Simulation summary

a (1 0 0)-oriented TaWO4 surface (I4_1md, No. 109) was studied in r²SCAN, where its work function equals 4.15 eV.